PET-OMat-S (machine-learned potential) predicts that neutral antisite zinc on the tellurium sublattice (site 1 of 3) in MgZn<sub>5</sub>S<sub>3</sub>Te<sub>3</sub> (P3m1) (supercell size: 36 atoms, reference: pure elements) has a defect formation energy of 2.92 eV.
HSE gives a neutral vacancy on the antimony sublattice (site 2 of 2) in InAl<sub>4</sub>As<sub>3</sub>Sb<sub>2</sub> (Cm) (supercell size: 30 atoms, reference: pure elements) (remark: doubtful: it includes the strain energy of another functional's geometry) a defect formation energy of 3.51 eV.
GGA-PBEsol gives neutral antisite tantalum on the molybdenum sublattice in TaNb<sub>6</sub>MoC<sub>4</sub> (P3m1) (supercell size: 48 atoms, reference: pure elements) a defect formation energy of -0.60 eV.
MS-B86bl predicts that a neutral Zn vacancy (site 2 of 3) in CdZn5O6 (C222) (24-atom cell, from the pure elements) (remark: doubtful: it includes the strain energy of another functional's geometry) has a defect formation energy of 4.99 eV.
PET-MAD-S 1.6 (machine-learned potential) predicts that a neutral Mo vacancy in Zr2WMoC4 (P2/m) (32-atom cell, from the pure elements) has a defect formation energy of 3.37 eV.
r2SCAN+rVV10 predicts that a neutral Ga-on-Cr antisite (6-fold site) in Cr3GaC2 (P63/mmc) (48-atom cell, from the pure elements) has a defect formation energy of 2.61 eV.
GGA-PBEsol gives neutral antisite titanium on the barium sublattice in BaTiO<sub>3</sub> (Amm2) (supercell size: 30 atoms, reference: pure elements) (remark: doubtful) a defect formation energy of 3.18 eV.
r2SCAN+SOC predicts that neutral antisite molybdenum on the gallium sublattice (10-fold site) in Sc<sub>2</sub>MoGa<sub>5</sub> (I4mm) (supercell size: 32 atoms, reference: pure elements) (remark: doubtful: it includes the strain energy of another functional's geometry) has a defect formation energy of 0.77 eV.
HSE predicts that neutral antisite silver on the gold sublattice (5-fold site) in La<sub>2</sub>Au<sub>3</sub>AgSi<sub>4</sub> (P-4m2) (supercell size: 30 atoms, reference: pure elements) (remark: doubtful: it includes the strain energy of another functional's geometry) has a defect formation energy of 0.98 eV.
GGA-PBEsol gives a neutral vacancy on the oxygen sublattice (site 1 of 4) in BaCaSn<sub>2</sub>O<sub>6</sub> (Pmn2<sub>1</sub>) (supercell size: 40 atoms, reference: pure elements) a defect formation energy of 3.97 eV.
HSE gives a neutral vacancy on the bismuth sublattice in RbGaBiH (P3m1) (supercell size: 36 atoms, reference: pure elements) (remark: doubtful: it includes the strain energy of another functional's geometry) a defect formation energy of 2.70 eV.
GGA-PBEsol gives a neutral vacancy on the carbon sublattice in Ta<sub>4</sub>AuSiC<sub>2</sub> (P-6m2) (supercell size: 32 atoms, reference: pure elements) a defect formation energy of 2.42 eV.
r2SCAN-L predicts that a neutral native phosphorus interstitial in GaAl<sub>2</sub>N<sub>2</sub>P (P3m1) (supercell size: 24 atoms, reference: pure elements) (remark: doubtful: it includes the strain energy of another functional's geometry) has a defect formation energy of 4.26 eV.
GGA-PBEsol predicts that a neutral Ni-on-Ti antisite in BaTiNiAs2 (I-4m2) (25-atom cell, from the pure elements) (remark: doubtful) has a defect formation energy of 1.76 eV.
AM05 gives a neutral vacancy on the zinc sublattice (site 2 of 5) in MgZn<sub>5</sub>O<sub>6</sub> (Pm) (supercell size: 24 atoms, reference: pure elements) (remark: doubtful: it includes the strain energy of another functional's geometry) a defect formation energy of 5.44 eV.
r²SCAN gives neutral antisite gold on the aluminum sublattice in Hf<sub>3</sub>PdNiAuAl<sub>3</sub> (P3) (supercell size: 27 atoms, reference: pure elements) a defect formation energy of 0.44 eV.